| formula | system | method | remark | result |
|---|---|---|---|---|
| the gas-phase reaction CH3CCN(CH3)CH3 → CH3CCNCH3 + CH3 | - | ωB97M(2)//PBE0-D3(BJ) | - | ΔHr(T = 298 K) 283.9 kJ/mol |
| the gas-phase reaction Al(N(CH3)2)2Br → Al(N(CH3)2)Br + N(CH3)2 | - | ωB97M-V//PBE0-D3(BJ) | not checked against measurements | ΔHr(T = 298 K) 385.0 kJ/mol |
| gas-phase reaction Ti(iBu)(NMe2)3 → TiH(NMe2)3 + Me2C=CH2 | - | ωB97M-V//PBE0-D3(BJ) | not checked against measurements | 298 K reaction enthalpy 101.4 kJ/mol; ΔrG (298 K, 1 bar) 50 kJ/mol; ΔrG (500 K, 1 bar) 13 kJ/mol; ΔrG (700 K, 1 bar) -25 kJ/mol |
| gas-phase oxidative addition Ir(MeCp) + SiH2Cl2 → IrH(SiHCl2)(MeCp) | - | r²SCAN-D4//ωB97X-D3(BJ) | the same calculation in ωB97M-V missed its lab check on transition metals' reaction enthalpies; strong spin-orbit coupling is left out | ΔHr(T = 298 K) -360.1 kJ/mol |
| the gas-phase reaction InBr3 + H2O → InBr2(OH) + HBr | - | PBE0-D3(BJ) | not checked against measurements | 298 K reaction enthalpy 103.8 kJ/mol; ΔrS(298 K, 1 bar) 14 J/(mol K) |
| gas-phase reaction Al(C2H5)2Cp → Al(C2H5)(CH2)Cp + CH3 | - | optB88-vdW//PBE0-D3(BJ) | not checked against measurements | ΔHr(T = 298 K) 333.3 kJ/mol |
| the gas-phase reaction Te(OiPr)2 → TeH(OiPr) + Me2CO | - | ωB97M(2)//PBE0-D3(BJ) | not checked against measurements | 298 K reaction enthalpy 41.3 kJ/mol |
| bimolecular gas-phase abstraction step SiCl3 + MoOCl4 → SiCl4 + MoOCl3 | - | ωB97M-V//ωB97X-D3(BJ) | this method missed its lab check on transition metals' reaction enthalpies | ΔHr(T = 298 K) -285.5 kJ/mol; Gibbs free energy of the products relative to the reactants at 100 °C and 1 bar -288.0 kJ/mol; Gibbs free energy of the products relative to the reactants at 200 °C and 1 bar -288.4 kJ/mol; Gibbs free energy of the products relative to the reactants at 300 °C and 1 bar -288.6 kJ/mol; Gibbs free energy of the products relative to the reactants at 400 °C and 1 bar -288.8 kJ/mol |
| gas-phase reaction HfCp(NMe2)3 + NH3 → Hf(NH2)(NMe2)3 + CpH | - | ωB97M-V//PBE0-D3(BJ) | not checked against measurements | 298 K reaction enthalpy 86.8 kJ/mol; ΔrG (298 K, 1 bar) 70 kJ/mol; ΔrG (500 K, 1 bar) 59 kJ/mol; ΔrG (700 K, 1 bar) 48 kJ/mol |
| reaction CrO2Cl2(g) + Si2H6(g) → CrO2(SiH3)Cl(g) + SiH3Cl(g) | - | r²SCAN-D4//ωB97X-D3(BJ) | not checked against measurements; a species has a lower, rearranged form | ΔHr(T = 298 K) -14.9 kJ/mol |
| gas-phase reaction CH3OH → CH3 + OH | - | ωB97M(2)//PBE0-D3(BJ) | - | ΔHr(T = 298 K) 386.8 kJ/mol |
| the gas-phase reaction RhCl3 → RhCl2 + Cl | - | ωB97M(2)//PBE0-D3(BJ) | not checked against measurements; a ground state's spin is unsure | ΔHr(T = 298 K) 212.4 kJ/mol |
| gas-phase reaction InCp + H2O → In(OH) + CpH | - | CCSD(T)//PBE0-D3(BJ) | not checked against measurements | 298 K reaction enthalpy 71.4 kJ/mol |
| bimolecular gas-phase abstraction step SiH3 + ZrCl4 → SiH3Cl + ZrCl3 | - | PW6B95-D3(BJ)//ωB97X-D3(BJ) | the same calculation in ωB97M-V missed its lab check on transition metals' reaction enthalpies | ΔHr(T = 298 K) 21.3 kJ/mol |
| gas-phase reaction SiMe2(NMe2)2 → SiHMe2(NMe2) + MeN=CH2 | - | r²SCAN-D4//PBE0-D3(BJ) | not checked against measurements | 298 K reaction enthalpy 162.9 kJ/mol |
| bimolecular gas-phase abstraction step SiCl3 + RuOF4 → SiCl3F + RuOF3 | - | PW6B95-D3(BJ)//ωB97X-D3(BJ) | the same calculation in ωB97M-V missed its lab check on transition metals' reaction enthalpies | ΔHr(T = 298 K) -355.8 kJ/mol |
| gas-phase reaction Ge(OEt)4 + HF → GeF(OEt)3 + EtOH | - | ωB97M-V//PBE0-D3(BJ) | not checked against measurements | 298 K reaction enthalpy -20.6 kJ/mol; ΔrG (298 K, 1 bar) -36 kJ/mol; ΔrG (500 K, 1 bar) -47 kJ/mol; ΔrG (700 K, 1 bar) -59 kJ/mol |
| gas-phase reaction BH2(NiPr2) → BH3 + iPrN=CMe2 | - | CCSD(T)//PBE0-D3(BJ) | not checked against measurements | 298 K reaction enthalpy 227.3 kJ/mol |
| gas-phase reaction Ti(MeCp)(OtBu)3 → Ti(MeCp)(OH)(OtBu)2 + Me2C=CH2 | - | ωB97M-V//PBE0-D3(BJ) | not checked against measurements | 298 K reaction enthalpy 77.1 kJ/mol; ΔrG (298 K, 1 bar) 19 kJ/mol; ΔrG (500 K, 1 bar) -23 kJ/mol; ΔrG (700 K, 1 bar) -65 kJ/mol |
| gas-phase reaction ZrCl3(OtBu) → ZrCl3(OH) + Me2C=CH2 | - | r²SCAN-D4//PBE0-D3(BJ) | not checked against measurements | 298 K reaction enthalpy 87.4 kJ/mol |
| the gas-phase reaction Ga(NEt2)3 + NH3 → Ga(NH2)(NEt2)2 + HNEt2 | - | CCSD(T)//PBE0-D3(BJ) | not checked against measurements | 298 K reaction enthalpy -3.9 kJ/mol |
| gas-phase reaction AsH2(NEtMe) → AsH3 + MeN=CHMe | - | ωB97M-V//PBE0-D3(BJ) | not checked against measurements | 298 K reaction enthalpy 39.9 kJ/mol; ΔrG (298 K, 1 bar) -7 kJ/mol; ΔrG (500 K, 1 bar) -39 kJ/mol; ΔrG (700 K, 1 bar) -71 kJ/mol |
| gas-phase reaction PH2(NEtMe) → PH + HNEtMe | - | ωB97M-V//PBE0-D3(BJ) | not checked against measurements | 298 K reaction enthalpy 215.9 kJ/mol; ΔrG (298 K, 1 bar) 170 kJ/mol; ΔrG (500 K, 1 bar) 138 kJ/mol; ΔrG (700 K, 1 bar) 107 kJ/mol |
| gas-phase reaction cyclo[C(CH3)CH2CH2CH2CH2CH] → cyclo[C(CH3)CHCH2CH2CHCH] + H2 | - | PBE0-D3(BJ) | not checked against measurements | ΔHr(T = 298 K) 127.8 kJ/mol; entropy change of the reaction at 298 K and 1 bar 125 J/(mol K) |
| the gas-phase reaction Al(CH3CH(CH2)CH3)Br2 → AlHBr2 + CH3C(CH2)CH3 | - | ωB97M-V//PBE0-D3(BJ) in PySCF | this method missed its lab check | ΔHr(T = 298 K) 117.0 kJ/mol |
| the gas-phase abstraction Ir(EtCp)(cod) + OH → Ir(cyclo[C(CHCH3)CHCHCHCH])(cod) + H2O | cod: 1,5-cyclooctadiene | r²SCAN-D4//ωB97X-D3(BJ) | the same calculation in ωB97M-V missed its lab check on transition metals' reaction enthalpies | ΔHr(T = 298 K) -130.8 kJ/mol |
| gas-phase reaction SiCl3(CH2CH2CH3) + Si(O)(OSiH3)3 → SiCl3(CHCH2CH3) + Si(OH)(OSiH3)3 | second reactant: a molecular model of a non-bridging oxygen, which is an Si-O radical; surface modeled: silica | PW6B95-D3(BJ)//ωB97X-D3(BJ) | not checked against measurements | ΔHr(T = 298 K) -96.0 kJ/mol |
| gas-phase reaction CoCp(chd) + H2 → CoH(chd) + CpH | chd: 1,3-cyclohexadiene | ωB97M(2)//PBE0-D3(BJ) | not checked against measurements; far from the other functionals | 298 K reaction enthalpy 395.6 kJ/mol |
| gas-phase reaction AlH(N(CH3)2)2 → AlH(N(CH3)2)(CH3N) + CH3 | - | CCSD(T)//PBE0-D3(BJ) | not checked against measurements | ΔHr(T = 298 K) 362.1 kJ/mol |
| gas-phase reaction Al(acac)Cl2 → Al(acac)Cl + Cl | acac: acetylacetonate | rev-vdW-DF2//PBE0-D3(BJ) | not checked against measurements | ΔHr(T = 298 K) 509.6 kJ/mol |
| gas-phase reaction Se(OMe)2 + H2O → Se(OH)(OMe) + MeOH | - | r²SCAN-D4//PBE0-D3(BJ) | not checked against measurements | 298 K reaction enthalpy 14.1 kJ/mol |
| gas-phase reaction AlH2(OiPr) → AlH + iPrOH | - | r²SCAN-D4//PBE0-D3(BJ) | not checked against measurements | 298 K reaction enthalpy 274.9 kJ/mol |